Computed values

## Mg2CoH5 (I4mm), (100) surface, no spin
DFT-r2SCAN results
surface energy: 0.80 J/m²

## As1 Cu1 S1 (Pbcn, no. 60), (010) facet
DFT-r2SCAN results
surface energy: 0.44 J/m²

## V6O13 (C2/m), (001) surface
DFT-r2SCAN results
surface energy: 0.40 J/m²

## Cu2 O5 V1 (Pnnm, no. 58), (210) facet
DFT-r2SCAN results
remark: may be polar
surface energy: 0.58 J/m²

## ordered Mg0.5Hg0.25Zn0.25S (I-42m, no. 121), (110) facet
DFT-r2SCAN results
surface energy: 0.53 J/m²

## H5 K2 Ni1 (P4/mmm, no. 123), (112) facet, no spin
DFT-r2SCAN results
surface energy: 0.26 J/m²

## hexagonal magnesium boron nitride, (10-10) facet
DFT-r2SCAN results
surface energy: 1.09 J/m²

## Cd2 S3 Zn1 (Cmc21, no. 36), (110) facet
DFT-r2SCAN results
surface energy: 0.44 J/m²

## C4 Ta2 V3 (C2/m, no. 12), (001) facet
DFT-r2SCAN results
surface energy: 2.54 J/m²

## ordered LiIn0.5Al0.5S2 (I-4, no. 82), (101) facet
DFT-r2SCAN results
surface energy: 0.62 J/m²

## As2 Nb1 Ni4 (P42/mnm, no. 136), (111) facet, no spin
DFT-r2SCAN results
surface energy: 1.52 J/m²

## Al3 N1 Zr5 (P63/mcm, no. 193), (21-31) facet
DFT (LDA) results
surface energy: 2.06 J/m²